DFT results

Within r2SCAN+rVV10, C18H6Ag2N14 (P21/c, monoclinic) is found to have a m*_h (4° off [101]) of 10 m_e and a m_h* along b of 14 m_e.
Within r2SCAN+rVV10, BaCuBr5 (C2/c, monoclinic) is found to have an E_above_hull of 68 meV/atom, a cohesion energy of 3.17 eV per atom and a volumetric mass density of 4.98 g/cc.